compound, symmetry, case, functional, remark, result
Pt6Zn5Zr, C2/m, "neutral antisite Zr on the Pt sublattice (Zr_Pt) (next to 4 Pt, 7 Zn and 1 Zr), supercell of 36 atoms", r²SCAN, -, mean outward relaxation of the nearest neighbours around the defect 0.058 angstrom; greatest distance moved by any host atom 0.190 angstrom
AsITe, P2_1/m, "ultrathin sheet, N = 3 layers", GW (G0W0@r2SCAN), -, theoretical minimum vertical band gap 1.608 eV
CoFeNi4, Pmm2, -, HSE, -, magnetic moment per atom 1.36 Bohr magnetons per atom
CMgTi2, R-3m, "C-site N (N_C), substituted fraction x = 1/7", TM, doubtful: it includes the strain energy of another functional's geometry, substitutional energy -1.84 eV
Y3Zr2N4, P-3m1, "W substituting for Zr, 1 in 8", HSE, -, "near-Fermi-level density of states (DOS, window half-width ≈ 0.4 eV) 0.286 states/eV per atom"
Sn5Ge4Si, C2, "Pb substituting for Sn (site 4 of 5), 1 in 15", r2SCAN+rVV10+SOC, -, "near-Fermi-level density of states (DOS, window half-width ≈ 0.4 eV) 0.081 states/eV per atom"
corundum-type In2O3, -, "In-site Ca (Ca_In), substituted fraction x = 1/16", r²SCAN, -, total magnetization of the cell 1 μB; maximum local spin moment 0.086 μB
Ag3PdSc4, P4/mmm, "(110) surface, 4.7 Å thick film", GGA-PBEsol, -, "near-Fermi-level density of states (DOS, window half-width ≈ 0.2 eV) 1.132 states/eV per atom"
CuRh2W, -, "film with its surfaces parallel to the (100) planes, ~8 Å thick ({110} of the parent tetragonal lattice), outermost Cu replaced by Co", GGA-PBEsol, -, "near-Fermi-level density of states (DOS, window half-width ≈ 0.2 eV) 1.267 states/eV per atom; spin polarization near the Fermi level -14.34 %; maximum local spin moment 1.351 μB"
NaO4Pt3, Pm-3n, "Pt-site Sn (Sn_Pt), substituted fraction x = 1/12", HSE, -, "near-Fermi-level density of states (DOS, window half-width ≈ 0.4 eV) 0.092 states/eV per atom"
CuHf2LaN4, Cmcm, "La-site Y (Y_La), substituted fraction x = 1/6", r2SCAN50, -, theoretical largest energy gap near the Fermi level 3.269 eV; theoretical E_gap (HOMO-LUMO) 3.269 eV
Mo5Ta2, R-3m, "neutral vacant Mo site (Va_Mo) (next to 10 Mo and 4 Ta), supercell size: 28 atoms, chemical potential limit: Ta-rich", r²SCAN, -, defect formation energy 3.61 eV